Calculated properties

* tetragonal TaV₂Ga intermetallic (P4/mmm, tetragonal): DFT (r2SCAN) field gradient Vzz (Ta) -19.7 ×10²¹ V/m², field gradient's asymmetry (Ta) 0.00, quadrupole coupling size (Ta) 1514 MHz, highest NQR line (Ta) 324 MHz, field gradient Vzz (V) -3.98 ×10²¹ V/m², field gradient's asymmetry (V) 0.91